Calculated properties

Ca5MgSe6 in Cm, #8 | HSE (remark: doubtful: it includes the strain energy of another functional's geometry) | energy of mixing from MgSe and CaSe in the F-43m structure: 12.77 meV/atom
Ca2MgSe3 in Cc, #9 | HSE (remark: doubtful: it includes the strain energy of another functional's geometry) | energy of mixing from MgSe and CaSe in the F-43m structure: 15.24 meV/atom
Ca3MgSe4 in P-43m | HSE (remark: doubtful: it includes the strain energy of another functional's geometry) | energy of mixing from MgSe and CaSe in the F-43m structure: 21.32 meV/atom